Calculated properties

When W5Te8 in P-3m1, #164 is calculated with DFT (PBE), the average volume per atom is 24.3 Å^3/atom.
When ordered Ge1.5Si1.5N4 in P-6, #174 (biaxially strained by +3% in the (0001) plane, cell otherwise fixed) is calculated with DFT (PBEsol) (remark: doubtful), the m_h* (harmonic average over directions) is 2.199 m_e and the strain energy per atom is 30.61 meV atom⁻¹.
When 2H-SiC in P63mc, #186 (+2.25% [1-100]/[0001] shear strain) is calculated with SCAN, the electron effective mass m* is 0.35 m_e. As measured, unstrained SiC (phase not stated) has an electron mass of 0.6 m_e.
When Sn2Si7C in P1, #1 (biaxially strained by +2.4% in the (001) plane, cell otherwise fixed) is calculated with GFN1-xTB (tight binding), the strain energy per atom is 7.218 meV atom⁻¹ and the average of the two in-plane principal stresses (tension taken as positive) is 2.084 GPa.